CsFI (space group I4/mmm), (110) slab, film thickness 6.2 Å by HSE06 => surface energy 0.05 J/m²
CuHgO2 (space group C2/m), (010) slab, film thickness 9.0 Å by r2SCAN => surface energy 1.38 J/m²
ClIRb (space group P-1), (100) slab, film thickness 13.7 Å by HSE06 => surface energy 0.15 J/m²
CoPt3 (space group R-3m), (11-20) slab, film thickness 4.1 Å by optB88-vdW (remark: doubtful: it includes the strain energy of another functional's geometry) => surface energy 2.37 J/m²
Cr2NiPd6 (space group Fmmm), (010) slab, film thickness 11.1 Å by PBEsol (remark: not the ground state) => surface energy 1.62 J/m²
SrRh2Sn2 (space group I4/mmm), (101) surface, 4.1 Å film by r2SCAN => surface energy 1.14 J/m²
Pd2GeSi (space group P4mm), (110) surface, 9.6 Å film by HISS (remark: doubtful: it includes the strain energy of another functional's geometry) => surface energy 0.74 J/m²
Al3Ge2La3Rh (space group P-62m), (10-10) slab, film thickness 18.7 Å by PET-OMat-S (machine-learned potential) => surface energy 0.83 J/m²
Mg4PdZn2 (space group R-3m), (0001) surface, 21.6 Å film by BEEF-vdW (remark: doubtful: it includes the strain energy of another functional's geometry) => surface energy 0.76 J/m²
Ca2CuMg2 (space group R-3m), (11-20) slab, film thickness 10.4 Å by PBEsol => surface energy 0.71 J/m²
HfSiTi (space group Pnma), (010) slab, film thickness 9.1 Å by LDA (remark: doubtful: it includes the strain energy of another functional's geometry) => surface energy 2.43 J/m²
CuLaS2 (space group P3m1), (11-20) slab, film thickness 6.1 Å by HSE12 (remark: doubtful: it includes the strain energy of another functional's geometry) => surface energy 0.56 J/m²
B2CRh2Th (space group I4/mmm), (100) slab, film thickness 3.8 Å by MACE-MPA-0 (machine-learned potential) => surface energy 1.86 J/m²
As2MnY6 (space group P-62m), (10-10) slab, film thickness 20.2 Å by HSE06 (remark: doubtful: it includes the strain energy of another functional's geometry) => surface energy 0.84 J/m²
Br5CsRb4 (space group Immm), (001) slab, film thickness 12.2 Å by PET-MAD-S 1.6 (machine-learned potential) => surface energy 0.24 J/m²
BaBiLi (space group P4/nmm), (100) slab, film thickness 7.5 Å by PET-OMAD-S (machine-learned potential) => surface energy 0.59 J/m²
MgAu2Sn (space group Fm-3m), (110) surface, 9.5 Å film by PBEsol => surface energy 0.64 J/m²
AlAu2Ca (space group R-3m), (11-20) slab, film thickness 8.9 Å by rev-vdW-DF2 (remark: doubtful: it includes the strain energy of another functional's geometry) => surface energy 1.10 J/m²
BaPt2In (space group P63/mmc), (10-10) surface, 8.0 Å film by MACE-MPA-0 (machine-learned potential) => surface energy 1.01 J/m²
BiYZr (space group I4/mmm), (100) slab, film thickness 8.5 Å by optB86b-vdW (remark: doubtful: it includes the strain energy of another functional's geometry) => surface energy 1.43 J/m²
AgBaSn (space group P4/nmm), (100) slab, film thickness 7.3 Å by SevenNet-l3i5 (machine-learned potential) => surface energy 0.44 J/m²
PScSeZr (space group R3m), (11-20) slab, film thickness 7.3 Å by PBEsol => surface energy 1.46 J/m²
CuGaPt4 (space group C2/m), (110) slab, film thickness 10.8 Å by PBEsol => surface energy 1.96 J/m²
BaGeNi (space group P4/nmm), (101) slab, film thickness 11.3 Å by BEEF-vdW (remark: doubtful: it includes the strain energy of another functional's geometry) => surface energy 0.58 J/m²
Ag2Se3Si (space group P2_1/c), (010) slab, film thickness 6.9 Å by PBEsol => surface energy 0.24 J/m²
In2Sc3Te6 (space group C2/m), (010) slab, film thickness 12.3 Å by r2SCAN => surface energy 0.61 J/m²
LaGe (space group Cmcm), (100) surface, 11.3 Å film by HSE06 (remark: doubtful: it includes the strain energy of another functional's geometry) => surface energy 1.32 J/m²
LaPdHg (space group P-62m), (10-10) surface, 20.0 Å film by r2SCAN => surface energy 1.11 J/m²
CeN2Sr (space group R-3m), (10-10) slab, film thickness 10.4 Å by PBEsol => surface energy 1.84 J/m²
Al2Se4Te (space group I4/m), (101) slab, film thickness 9.7 Å by PET-OMat-S (machine-learned potential) => surface energy 0.24 J/m²
CaCdHP (space group P6_3mc), (11-20) slab, film thickness 10.5 Å by HSE06 => surface energy 0.70 J/m²
AlPSZn (space group R3m), (11-20) slab, film thickness 9.6 Å by r2SCAN+D3(BJ)-ATM => surface energy 0.91 J/m²